Calculated properties

According to r2SCAN+rVV10, a full inhibitor layer of (dimethylamino)trimethylsilane (bound by SiMe3(NMe2) + H* → SiC3H9* + C2H7N) on (101)-oriented α-cristobalite SiO2 with single ≡Si–OH groups at a surface concentration of 4.9 nm⁻² (1.63 nm² cell, 2.5 molecules per nm²) (remark: this method missed its lab check on layers' densities and losses) has a mean reaction energy per molecule of -0.99 eV and a reaction energy of putting back the most weakly held molecule of -0.97 eV.